According to hybrid DFT (HSE06), orthorhombic Al4AgPt2Ir in #47 has a theoretical band gap of 0.00 eV.